DFT results

r2SCAN+rVV10 run on AsSeI in P3m1 finished: mass density = 5.43 g cm⁻³, energy relative to competing phases = 38 meV atom⁻¹, E_coh per atom = 2.55 eV atom⁻¹
DFT (r2SCAN) run on NaCuMoO5H in Pnma finished: mass density = 4.04 g cm⁻³, energy relative to competing phases = 6 meV atom⁻¹, E_coh per atom = 4.70 eV atom⁻¹